Simulation summary

CuCoAlO4 in P4122 by r²SCAN+U → mean Bader basin volume (Cu) 7.7 Å³, mean Bader basin volume (Co) 10.7 Å³, mean Bader basin volume (Al) 3.2 Å³, mean Bader basin volume (O) 11.7 Å³